Simulation summary

* rhombohedral WMo2Te6 (#160): HSE06+D3 theoretical least direct gap 1.50 eV, density 9.17 g/cm³, energy above competing phases 4 meV/atom
* tetragonal BaRu2P2 (#139): r2SCAN energy of formation -1.1 eV/atom
* tetragonal KIO2F2 (#81), window: 700 1400: r2SCAN strongest Raman line between 700 and 1400 cm⁻¹ 811 cm⁻¹, scattering efficiency of the strongest Raman line between 700 and 1400 cm⁻¹ 347.4 10⁻⁹ per cm and steradian, scattering efficiency of all the Raman lines between 700 and 1400 cm⁻¹, longitudinal ones aside 524.4 10⁻⁹ per cm and steradian, share of the strongest Raman line between 700 and 1400 cm⁻¹ in the spectrum's area 38 %, highest vibration at Γ, without the longitudinal shift 849 cm⁻¹
* tetragonal Rh2Be (#140): PBEsol net moment 0.0 μB/atom
* orthorhombic CsZnCl3 (#38): r2SCAN net moment 0.0 μB/atom
* rhombohedral Mg3AlN3 (#160): r2SCAN net moment 0.0 μB/atom
* cubic Na3TmTl4 (#229): r2SCAN (remark: 4f moments left out) net moment 0.0 μB/atom
* NiP3 (Im-3): PBEsol mean linear thermal expansion at 300 K in the full quasi-harmonic approximation by PBEsol 7.9 10⁻⁶/K, share of the other modes' expansion at 300 K that stiffening modes cancel, by PBEsol 0.0 %
* orthorhombic YSnGe (#63): r2SCAN density 6.50 g/cm³, energy above competing phases -11 meV/atom, cohesive energy 4.43 eV/atom, states at Fermi level 0.40 per eV per atom
* rhombohedral Mg2Pd5HgTl2 (#166): a learned potential, Reuss's bound at 300 K, on a structure that the potential relaxed and DFT didn't Reuss bulk modulus at 300 K by a learned potential 116.9 GPa
* o-P2O5: DD-r²SCANH theoretical band gap 10.5 eV; vs experiment: P2O5 (amorphous): optical gap 8.6 eV (UV absorption edge)
* triclinic Sb3AsO6 (#1): r²SCAN+rVV10 lowest optical vibration at Γ 58 cm⁻¹, highest vibration at Γ, with the longitudinal shift 813 cm⁻¹
* trigonal Nb2NS2 (#164): r²SCAN+rVV10 energy of formation -1.2 eV/atom
* cubic PdHgPb (#216), compare: mixture: PBEsol against the same mixture energy in PBEsol above the mixture of its competing phases 26 meV per atom
* tetragonal KSn2F5 (#139): r²SCAN+rVV10 net moment 0.0 μB/atom
* ScHfN2 (I41/amd): r2SCAN ratio of the second-greatest to the greatest of the three principal plasma energies 1
* cubic Ca3SiBr3 (#221): PBEsol density 3.17 g/cm³, states at Fermi level 0.59 per eV per atom
* trigonal ordered W0.4Mo0.6Se0.4S1.6 (#156): r²SCAN+D4 mean electron mass 0.67 m_e
* SbOI (Cmce): r2SCAN density-of-states mass of the electrons 0.84 mₑ, electron mass in the lightest direction 0.24 mₑ, electron mass in the heaviest direction 15.24 mₑ, electrons' distance to the next band at their edge 0.02 eV, density-of-states mass of the holes 3.58 mₑ, hole mass in the lightest direction 0.39 mₑ
* RaSr2Ca (P4/mmm): linear response in PBEsol electron-phonon coupling λ 0.19
* monoclinic NbO2(ClO2) (#4): r²SCAN, of the electrons alone, at long wavelengths birefringence 0.347, refractive index 2.148
* SrCd2 (P63/mmc): PBEsol logarithmic mean energy of the phonons that couple 9.3 meV, London penetration depth without defects 58 nm, coherence length without defects 3466 nm, product of λ and the phonons' mean square energy 41 meV²
* trigonal TiNbB2Cl2 (#156): PBEsol volume 14 Å³/atom
* trigonal BaAl4O7 (#163): HSE06 theoretical band gap 6.4 eV
* YZnSbTe (P3m1): r²SCAN+rVV10 volume 30 Å³/atom
* hexagonal LaCu2 (#191): r2SCAN net moment 0.0 μB/atom
* cubic CsNbN2 (#227): HSE06 theoretical least direct gap 2.57 eV
* 3R-CuInO2: r2SCAN density 6.39 g/cm³, energy above competing phases 18 meV/atom, cohesive energy 4.32 eV/atom
* trigonal RbGeIO6 (#149): r2SCAN volume 16 Å³/atom
* tetragonal CaSiP2 (#122): r²SCAN+rVV10 net moment 0.0 μB/atom
* tetragonal SrPd2Ga2 (#139), compare: mixture: RPBE band gap in RPBE 0.00 eV
* trigonal Ag2BaSe2 (#164): r²SCAN+rVV10 energy of formation -1.0 eV/atom